According to hybrid DFT (HSE06), Cu2CdSiS4 (I-42m, #121) has a calculated energy gap of 2.3 eV. When Cu2CdSiS4 (wurtz-stannite, Pmn21) is measured, the band gap is 2.45 eV (300 K, indirect).
According to hybrid DFT (HSE06), Zr2TiO6 (P4_2/mnm, #136) has a calculated energy gap of 4.2 eV.
According to hybrid DFT (HSE06), CsBi3Se5 (Pnma) has a calculated energy gap of 1.5 eV.
At the DD-r2SCANH with spin-orbit coupling level, ordered CaTe0.25S0.75 (R3m, #160) shows a calculated energy gap of 3.7 eV.
According to DD-r2SCANH, Sm2Sn2O7 (samarium stannate) (Fd-3m, #227) (remark: 4f levels left out) has a calculated energy gap of 5.6 eV.
According to hybrid DFT (HSE06), Ga4Al2O9 (P-3c1, #165) has a calculated energy gap of 5.6 eV.
At the hybrid DFT (HSE06) level, HgIn2O4 (Fd-3m, #227) shows a calculated energy gap of 1.6 eV.
At the hybrid DFT (HSE06) level, Ag2SnTe2Se (Cc, #9) shows a calculated energy gap of 0.3 eV.